Calculated properties

Within PBEsol + defect scattering theory, the complex formed by a N interstitial defect and a Si monovacancy (N_i–V_Si) in hafnium disilicide (HfSi2) (Cmcm) (vacancy on the 4c Si site whose nearest neighbor is Si at 2.58 Å, in a hole beside the vacant site) (remark: not checked against measurements) is found to have a Tr(Δρ0)/(3c) (c → 0) of 69.6 μΩ cm per at.%. Within r2SCAN ΔSCF, the complex formed by a Ge atom occupying a La lattice site and interstitial O (Ge_La–O_i) in hexagonal lanthanum oxide (P-3m1) (charge -1, on the O site with 4 La at 2.37 to 2.45 Å, atom: O with 4 La at 2.30 to 2.63 Å and 3 O at 2.84 to 2.87 Å, part of the defect) (remark: such values missed their lab check) is found to have an O 1s XPS chemical shift vs. the mean of all oxygen sites in the defect-free crystal of -0.14 eV, an initial-state component of the O 1s XPS chemical shift, referenced to the mean of all oxygen sites in the defect-free crystal of -0.31 eV and a screening contribution to the O 1s binding-energy shift vs. the oxygen site average in the pristine crystal of 0.17 eV. Within binary-encounter-Bethe (BEB) theory on Hartree-Fock orbitals with an ωB97M-V threshold, gaseous Ge(CH2tBu)Cl3 (name: trichloro(neopentyl)germane) (remark: this method missed its lab check) is found to have a total electron ionization (EI) cross-section maximum of 24.1 Å². An Ir atom occupying a Ti lattice site (Ir_Ti) in rutile titanium dioxide (charge +2, spin 3/2, about D2h symmetry, nucleus: Ir with 6 O at 1.89 to 1.94 Å, part of the defect and with the most spin) was studied in DD-PBE0 on HSE06 geometries (remark: transition-metal guests' couplings missed their lab check; the orbital term is left out, and may be large; the isotropic part lacks core polarization), where its anisotropic ¹⁹³Ir hyperfine constant b (A∥ = a + 2b) equals -1.04 MHz. An In atom (bonded to 4 O; 3.76 Å from the defect) at an O vacancy (charge +2; the missing O was bonded to 3 In; nearest metals In at 2.1 Å, In at 2.2 Å, In at 2.5 Å, In at 3.4 Å and In at 3.8 Å) in amorphous In2O3 was studied in DFT-r2SCAN (remark: not checked against measurements; a learned potential made the glass; without the cell's charged background, about 0.2 eV higher per unit of positive charge; with the core hole its sign may differ), where its initial-state In 1s core-level binding energy shift relative to the In average in the defect-free film equals -0.03 eV and its initial-state ΔBE(In 1s) vs. the same atom without the defect equals 0.15 eV. The complex formed by a P atom occupying a Si lattice site and interstitial O (P_Si–O_i) in quartz (silica) (P3221) (net spin 1 μB at charge 0 and 0 μB at charge -1, in a metastable form at charge 0) was studied in DFT-r2SCAN (remark: one vibration describes it poorly; such values missed their lab check), where its effective harmonic phonon energy of the q = 0 potential energy curve in the 0/-1 configuration coordinate diagram equals 30 meV, its dimensionless Huang–Rhys coupling constant S for the defect relaxing in charge state -1 from its charge 0 geometry equals 42, its effective harmonic phonon energy of the q = -1 potential energy curve in the 0/-1 configuration coordinate diagram equals 48 meV and its emission bandwidth at 0 K for electron capture by a center of charge 0 equals 0.62 eV. Dissolved V in RhSi (Pnma) (rich limits set by the pure elements or spontaneous vacancies, ignoring other compounds) was studied in optB86b-vdW on r2SCAN geometries (remark: the same calculation in r2SCAN missed its lab check; this route is in doubt), where its Rh-rich equilibrium activation enthalpy of diffusion via V_Rh, with its most stable site as the zero of energy equals 6.29 eV and its Si-rich equilibrium activation enthalpy of diffusion via V_Rh, with its most stable site as the zero of energy equals 3.75 eV. a free-standing (101) film of 6 cation layers cut from anatase (I41/amd) TiO2 (2×1 cell, bare, doped with 1 Hf for Ti per 39 Å² cell, dopants in the outermost cation layer) was studied in one-shot HSE06 on r2SCAN+rVV10 orbitals and geometries (remark: not checked against measurements; the k-mesh can miss a band edge), where its ionization energy of the surface near the dopants equals 8.54 eV and its far-side ionization potential (IP) equals 8.40 eV.